## alpha-cristobalite SiO$_{2}$ (101) surface carrying 4.9 × 10¹⁴ single silanols/cm², band of the antisymmetric C-H stretch of CH3 bonded to Si (6 modes per cell) at the reacting site before the step O-SiMe3* + HfCl4 → O-HfCl3* + SiMe3Cl (earlier: SiMe3(NMe2) binds at O-H and loses NMe2 as HNMe2), 1.6 nm² supercell
rev-vdW-DF2 results
mean length of the stretching bonds: 1.103 Å